Simulation summary

compound  space group  system  method  remark  surface energy [J/m²]
Mo₄Lu₂O₁₅(111) surface  #14  -  r2SCAN  -  0.54
Ga₂GeTe(110) surface  #122  -  r2SCAN  -  0.59
BaO3  P-421m  (201) surface, another cut  r2SCAN  may be polar  0.68
dolomite calcium magnesium carbonate(01-12) surface  -  -  r2SCAN  -  0.74
Zr₃Ba₄O₁₀(001) surface  #139  -  r2SCAN  -  0.58
Mn₂YGeSi(103) surface  #107  -  r2SCAN  -  1.14
TbLi₃Te₃(10-11) surface  #148  -  r2SCAN+rVV10  -  0.47
schiavinatoite (NbBO₄)  -  (112)-oriented surface  r2SCAN  -  0.97
FeMnGe₂(021) surface  #4  -  r2SCAN  -  1.02
Rh₆FeB₃(001) surface  #36  -  r2SCAN  -  2.08
AlNbTi₂(010) surface  #63  -  r2SCAN  -  2.19
Cu₆SrAs₄(10-10) surface  #187  -  r2SCAN  -  0.50